## Mn3Pd5Sn2 (No. 166)
DFT (r2SCAN) results
electrons per atom (filled shells, Mn 3d): 5.4
band centre from the Fermi level (filled shells, Mn 3d): -3.45 eV
electrons per atom (filled shells, Pd 4d): 9.4
band centre from the Fermi level (filled shells, Pd 4d): -3.48 eV
electrons per atom (filled shells, Sn 5s): 1.4
band centre from the Fermi level (filled shells, Sn 5s): -8.40 eV

## CsNa2MnO4 (No. 121)
r2SCAN+U shifted to the HSE06 gap results
onset of direct absorption at 1 per μm: 3.72 eV
calculated onset above band gap: 0.06 eV
onset of direct absorption at 10 per μm: 3.81 eV
direct absorption at 589 nm: 0.00 per μm
efficiency of an ideal solar cell 0.5 μm thick by direct absorption: 0.5 %